Compound	Symmetry	System	Method	Remark	Result
tetragonal CSe2	P42/mnm	-	r2SCAN+D3(BJ)	-	shear modulus (Hill average) 2.10 GPa; Young's modulus (Hill average) 5.57 GPa; elastic constant C11 6.26 GPa; elastic constant C12 4.07 GPa; elastic constant C13 5.50 GPa
monoclinic Mn5Co3B8	Cm	-	PET-OMat-S (machine-learned potential)	-	shear modulus (Hill average) 150.0 GPa; Young's modulus (Hill average) 373.4 GPa; Poisson's ratio (Hill average) 0.245; longitudinal speed of sound in a polycrystal 8.043 km/s; transverse speed of sound in a polycrystal 4.676 km/s; elastic Debye temperature 767.9 K
trigonal HgBe3S3Te	P3m1	-	MACE-MPA-0 (machine-learned potential)	-	shear modulus (Hill average) 33.68 GPa; Young's modulus (Hill average) 87.88 GPa; elastic constant C11 113.2 GPa; elastic constant C12 50.68 GPa; elastic constant C13 48.71 GPa; elastic constant C33 159.9 GPa
orthorhombic Hg5ZnSe5Te	Pmm2	-	Stillinger-Weber (force field)	-	shear modulus (Hill average) 19.34 GPa; Young's modulus (Hill average) 51.66 GPa; Poisson's ratio (Hill average) 0.336; longitudinal speed of sound in a polycrystal 3.161 km/s; transverse speed of sound in a polycrystal 1.571 km/s; elastic Debye temperature 172.7 K
Mg2Nb2Sc	I4/mmm	on the lattice of Mg2Hf2Sc	SevenNet-0 (machine-learned potential)	-	shear modulus (Hill average) 12.21 GPa; Young's modulus (Hill average) 33.77 GPa; elastic constant C11 56.97 GPa; elastic constant C12 35.07 GPa; elastic constant C13 49.78 GPa; elastic constant C33 75.32 GPa
tetragonal Fe4Co3Pd	I4/mmm	-	MACE-MPA-0 (machine-learned potential)	doubtful: it relaxed to a cell whose proportions differ from the given one's by over 8%	shear modulus (Hill average) 78.66 GPa; Young's modulus (Hill average) 208.0 GPa; elastic constant C11 329.1 GPa; elastic constant C12 83.12 GPa; elastic constant C13 172.7 GPa; elastic constant C33 237.5 GPa
BaPd2Zn	Pmmn	-	SevenNet-l3i5 (machine-learned potential)	-	shear modulus (Hill average) 16.22 GPa; Young's modulus (Hill average) 43.13 GPa; Poisson's ratio (Hill average) 0.329; longitudinal speed of sound in a polycrystal 2.998 km/s; transverse speed of sound in a polycrystal 1.513 km/s; elastic Debye temperature 174.3 K
orthorhombic VGa2O4	Imma	-	CHGNet 0.3.0 (machine-learned potential)	-	shear modulus (Hill average) 41.94 GPa; Young's modulus (Hill average) 114.5 GPa; Poisson's ratio (Hill average) 0.365; longitudinal speed of sound in a polycrystal 6.021 km/s; transverse speed of sound in a polycrystal 2.772 km/s; elastic Debye temperature 417.4 K
trigonal Co6PtNi2	P-3m1	-	PET-OMat-S (machine-learned potential)	-	shear modulus (Hill average) 101.1 GPa; Young's modulus (Hill average) 255.1 GPa; elastic constant C11 351.0 GPa; elastic constant C12 114.8 GPa; elastic constant C13 80.39 GPa; elastic constant C33 354.4 GPa
orthorhombic Cs2Rb2TeSe	Aem2	-	MACE-MPA-0+D3(BJ) (machine-learned potential)	-	shear modulus (Hill average) 6.61 GPa; Young's modulus (Hill average) 17.48 GPa; highest zone-centre vibration of the computed cell 97.95 cm⁻¹; energy relative to the Imma order 0.359 meV/atom; Poisson's ratio (Hill average) 0.323; longitudinal speed of sound in a polycrystal 2.642 km/s
tetragonal Ba2Au3Al4As	P-4m2	-	PET-MAD-S 1.6 (machine-learned potential)	-	shear modulus (Hill average) 31.79 GPa; Young's modulus (Hill average) 82.62 GPa; elastic constant C11 111.5 GPa; elastic constant C12 38.36 GPa; elastic constant C13 53.24 GPa; elastic constant C33 105.3 GPa
cubic Ba2MgSeO6	Fm-3m	-	LDA	-	shear modulus (Hill average) 87.06 GPa; Young's modulus (Hill average) 216.9 GPa; elastic constant C11 220.8 GPa; elastic constant C12 102.7 GPa; elastic constant C44 113.0 GPa
tetragonal CdPbTe2	P4/mmm	-	PET-OMAD-S (machine-learned potential)	-	shear modulus (Hill average) 20.86 GPa; Young's modulus (Hill average) 54.22 GPa; elastic constant C11 73.37 GPa; elastic constant C12 47.72 GPa; elastic constant C13 14.92 GPa; elastic constant C33 103.7 GPa
orthorhombic Y2Sc2BiS3	Cmmm	-	PET-MAD-S 1.6 (machine-learned potential)	-	shear modulus (Hill average) 48.34 GPa; Young's modulus (Hill average) 122.0 GPa; Poisson's ratio (Hill average) 0.261; longitudinal speed of sound in a polycrystal 5.232 km/s; transverse speed of sound in a polycrystal 2.974 km/s; elastic Debye temperature 352.6 K
rhombohedral SnBiSe3	R-3	-	PET-OMAD-S+D3(BJ) (machine-learned potential)	-	shear modulus (Hill average) 16.95 GPa; Young's modulus (Hill average) 44.07 GPa; elastic constant C11 67.58 GPa; elastic constant C12 22.72 GPa; elastic constant C13 25.23 GPa; elastic constant C33 50.93 GPa
monoclinic SbI3	C2/m	-	r2SCAN+rVV10	-	shear modulus (Hill average) 7.47 GPa; Young's modulus (Hill average) 18.78 GPa; Poisson's ratio (Hill average) 0.257